{"compound": "amorphous phase of In-Ga-Zn-O with 2:1:3 cation stoichiometry", "system": "O atom (neighbours Zn at 1.96 Å (which has 4 O), Ga at 1.99 Å (5 O), Zn at 2.03 Å (4 O), Zn at 2.06 Å (4 O); 3.7 Å from the defect) at interstitial H (charge -1; as H on metal; nearest metals Zn at 1.7 Å, Zn at 1.7 Å, Zn at 2.6 Å, Zn at 2.7 Å and Zn at 3.0 Å)", "method": "LAK ΔSCF on r2SCAN geometries", "remark": "not checked against measurements; a learned potential made the glass; usually not the lowest form at this charge; includes a lasting rearrangement of the glass; without the cell's charged background, about 0.2 eV higher per unit of positive charge", "O 1s chemical shift in binding energy, referenced to the average of all O sites in the defect-free film [eV]": -0.09}
{"compound": "non-crystalline HfO2 layer over a non-crystalline In3GaZn2O8 underlayer", "system": "O atom (bonded to 3 Hf at 2.00 to 2.10 Å; 2.3 Å from the defect's centre; 3.2 Å into the amorphous HfO2 from the interface) at an O vacancy (charge +2; 5.5 Å into the amorphous HfO2 from the interface) in a stack", "method": "r2SCAN ΔSCF on HSE06 geometries", "remark": "atoms' shifts narrowly missed their lab check; one small model of the interface; includes a wider rearrangement of the stack; atoms move off their sites; not converged with the cell's size", "O 1s chemical shift relative to the same atom in the absence of the defect [eV]": 0.42}